DFT (r2SCAN) run on Hf2Ta2C3 (C2/m, no. 12) finished: quadrupole coupling size (Ta) = 829 MHz, highest NQR line (Ta) = 177 MHz